DFT results

| Compound | Space group | System | Method | Mean outward shift of the defect site's first shell of neighbours [Å] | Largest shift of a host atom [Å] |
|---|---|---|---|---|---|
| Y2Ni4SnGe3 | P-4m2 | neutral Ge-on-Ni antisite (site 2 of 3), 30-atom cell | r²SCAN | 0.152 | 0.153 |
| Zn7S4Se3 | R3 | neutral sulfur monovacancy (site 2 of 2), 28-atom simulation cell | HSE06 | -0.211 | 0.464 |
| Sr2MnSi2O7 | P-421m | neutral manganese monovacancy, 48-atom simulation cell | HSE06 | 0.117 | 0.300 |
| TiMo2Si2C5 | R3m | neutral molybdenum monovacancy (site 2 of 2), 40-atom simulation cell | r²SCAN | 0.223 | 0.401 |